* baddeleyite-type HfO$_2$, point defect Ag$_{\mathrm{i}}$, net spin 0 μB at charge +1 and 1 μB at charge 0: HSE06 (remark: one charge is never the lowest (negative U); the host also self-traps holes; such energies were too low in their lab check) vertical optical emission energy, defect to valence band, charge 0 before capture 3.90 eV